crystal  space group  system  functional  remark  E$_{surf}$ [J m⁻²]  experimental value
(1 0 0)-oriented Sc$_{4}$YN$_{5}$ surface  C2/m, monoclinic  t$_{film}$ = 18.8 Å  PET-OMat-S (machine-learned potential)  -  2.68  -
(1 1 0)-oriented MgO surface  -  t$_{film}$ = 9.0 Å  revPBE  doubtful: it includes the strain energy of another functional's geometry  1.99  MgO (Fm-3m): surface energy 1.2 J/m² (single crystal, solid-vapour)
(0 0 1)-oriented Hf$_{3}$Co$_{2}$Ge$_{3}$ surface  Cmcm, orthorhombic  t$_{film}$ = 19.7 Å  SevenNet-l3i5 (machine-learned potential)  -  1.36  -
(1 0 0)-oriented InGa$_{2}$Al$_{3}$Sb$_{6}$ surface  C2, monoclinic  t$_{film}$ = 13.3 Å  DFT (PBE)  -  0.51  -
(0 0 1)-oriented CaGe surface  Cmcm, orthorhombic  t$_{film}$ = 11.8 Å  DFT-LDA  -  0.90  -
PbCdSSe  R3m  (11-20) surface, 8.3 Å film  DFT (PBE)  doubtful: it includes the strain energy of another functional's geometry  0.21  -
(11$\bar{2}$0)-oriented Ba$_{2}$N surface  R$\bar{3}$m, rhombohedral  t$_{film}$ = 7.9 Å  PET-OMat-S (machine-learned potential)  -  0.11  -
(11$\bar{2}$0)-oriented In$_{2}$BAs$_{3}$ surface  P3m1, trigonal  t$_{film}$ = 6.0 Å  MACE-MPA-0 (machine-learned potential)  -  0.13  -
Co2CdSi  P4/mmm  (110) surface, 5.9 Å film  DFT (PBE)  -  1.55  -
(0 1 0)-oriented Rh2O3(II)-type In$_{2}$O$_{3}$ surface  -  t$_{film}$ = 11.2 Å  vdW-DF-cx  doubtful: it includes the strain energy of another functional's geometry  1.60  -
(0 0 1)-oriented Ag surface  -  t$_{film}$ = 6.1 Å  DFT (PBE)  doubtful: it includes the strain energy of another functional's geometry  0.79  Ag (Fm-3m): mean surface energy 1.14 J/m² (crystal-vapour)
(1 1 0)-oriented AlN surface  F$\bar{4}$3m, cubic  t$_{film}$ = 7.8 Å  SCAN  doubtful: it includes the strain energy of another functional's geometry  2.51  -
(11$\bar{2}$0)-oriented KBiS$_{2}$ surface  R$\bar{3}$m, rhombohedral  t$_{film}$ = 8.2 Å  SevenNet-l3i5+D3(BJ) (machine-learned potential)  -  0.46  -
(0 0 1)-oriented FeSi-type OsSi surface  P2$_{1}$3, cubic  t$_{film}$ = 9.6 Å  DFT (PBE)  -  2.65  -
(11$\bar{2}$0)-oriented MgCdS$_{2}$ surface  P3m1, trigonal  t$_{film}$ = 6.2 Å  DFT (PBEsol)  -  0.58  -
(11$\bar{2}$0)-oriented NaAuTe surface  P6$_{3}$/mmc, hexagonal  t$_{film}$ = 4.7 Å  PBE+D4  doubtful: it includes the strain energy of another functional's geometry  0.38  -
beta-Sn  I41/amd  (110) surface, 6.2 Å film  DFT (PBEsol)  -  0.74  Sn (I41/amd): mean surface energy 0.673 J/m² (at melting point, in vacuum, zero creep)
(0001)-oriented rhombohedral Sb surface  R$\bar{3}$m, rhombohedral  t$_{film}$ = 11.1 Å  PET-MAD-S 1.6 (machine-learned potential)  -  0.19  -
(0 1 0)-oriented Zr$_{2}$SiGe surface  P2$_{1}$/m, monoclinic  t$_{film}$ = 5.8 Å  SevenNet-l3i5 (machine-learned potential)  -  1.54  -
(1 0 0)-oriented BiSbSe$_{3}$ surface  Pnma, orthorhombic  t$_{film}$ = 17.4 Å  r2SCAN meta-GGA  doubtful: it includes the strain energy of another functional's geometry  0.09  -
(1 1 0)-oriented PbSn$_{4}$Te$_{5}$ surface  I4/mmm, tetragonal  t$_{film}$ = 9.7 Å  DFT (PBE)  -  0.16  -
(0 1 0)-oriented TaNb$_{3}$O$_{8}$ surface  Cmmm, orthorhombic  t$_{film}$ = 10.5 Å  DFT (PBE)  -  0.88  -
Bi2O2Se  I4/mmm  (101) surface, 3.7 Å film  MACE-MPA-0+D3(BJ) (machine-learned potential)  -  0.62  -
(11$\bar{2}$0)-oriented 2H-CuInO$_{2}$ surface  -  t$_{film}$ = 8.4 Å  PBEsol+D3  doubtful: it includes the strain energy of another functional's geometry  1.28  -
MgIn  P4/mmm  (110) surface, 13.7 Å film  PET-MAD-S 1.6 (machine-learned potential)  -  0.62  -
(0 0 1)-oriented CrB-type SrSi surface  -  t$_{film}$ = 8.1 Å  DFT (PBE)  -  0.65  -
(11$\bar{2}$0)-oriented hexagonal WN surface  P$\bar{6}$m2, hexagonal  t$_{film}$ = 7.1 Å  DFT (PBEsol)  -  2.18  -
(11$\bar{2}$0)-oriented MgZn$_{2}$O$_{3}$ surface  P3m1, trigonal  t$_{film}$ = 6.5 Å  r2SCAN+D3(BJ)-ATM  -  1.40  -
(11$\bar{2}$0)-oriented MgCdSTe surface  R3m, rhombohedral  t$_{film}$ = 6.5 Å  RPBE+D3  doubtful: it includes the strain energy of another functional's geometry  0.43  -
fcc Ir  Fm-3m  (001) surface, 21.1 Å film  MEAM (force field)  -  2.91  -
(11$\bar{2}$0)-oriented NiZnInBi surface  P3m1, trigonal  t$_{film}$ = 6.4 Å  DFT (PBEsol)  -  0.85  -
fluorite CdF2  Fm-3m  (110) surface, 21.0 Å film  PET-MAD-S 1.6 (machine-learned potential)  -  0.73  -